DFT results

crystal & space group & functional & magnitude of the valence-band spin splitting [meV] & conduction band spin-splitting energy [meV] & spin-splitting coefficient α$_{CB}$ [eV Å] \\
\hline
Na2MgGeCl6 & R3 & r²SCAN with spin–orbit coupling & 4 & 2 & 0.08 \\